First-principles data

[rev-vdW-DF2//r²SCAN+rVV10] zinc-blende ZnS(110) covered with one H2S per outermost Zn, of which one third are split into SH and H, reaction S-H* + SiH3(NiPr2) → S-SiH3* + HNiPr2 (first ligand exchange), surface cell area 1.22 nm² (remark: not checked against measurements; the reference surface relaxed to a lower form): adsorption energy prior to reaction, negative for binding = -0.43 eV, net reaction energy including product desorption, from separated reactants to separated products = 0.55 eV, E_rxn at the most stable site found (separated products vs. separated reactants) = -0.39 eV, energy of reaction from isolated reactants to adsorbed products, before any product desorbs = -0.57 eV, energy required to desorb the gaseous product = 1.12 eV
[HSE06-D3(BJ)//r²SCAN+rVV10] bare (110) face of GaAs with +3.0% strain parallel to the surface, reaction AsH3(g) → AsH2* + H* (dissociative adsorption; AsH2 goes to the Ga atom and H to the As atom) at two bonded surface atoms (bare Ga and bare As), surface cell area 1.44 nm² (remark: not checked against measurements): adsorption energy prior to reaction, negative for binding = -0.84 eV, reaction energy relative to the separated reactants = -0.99 eV
[RPBE//r²SCAN+rVV10] (101) face of α-cristobalite (SiO2) bearing 4.9 single silanols (≡Si–OH) per square nanometre, reaction O-SnI3* + H2O → O-SnI2(OH)* + HI (co-reactant's ligand exchange; following O-H* + SnI4 → O-SnI3* + HI; the grafted Sn is bonded to one O of the surface), 1.63 nm² surface cell (remark: not checked against measurements): adsorption energy prior to reaction (negative values indicate binding) = -0.19 eV, reaction energy after byproduct desorption, relative to the separated reactants = 0.63 eV, E(adsorbed products before desorption) − E(separated reactants) = 0.65 eV, ΔE_des (gaseous product) = -0.02 eV
[r²SCAN+rVV10] (100) surface of LiF, ligand transfer F* + AlCl(CH3)2 → Cl* + AlF(CH3)2, which hands Cl to a top Li atom (originally bonded to 5 F), surface unit cell of 1.18 nm² (remark: not checked against measurements): pre-reaction adsorption energy, negative for a bound state = -1.44 eV, reaction energy ΔE = E(separated products) − E(separated reactants) = 0.08 eV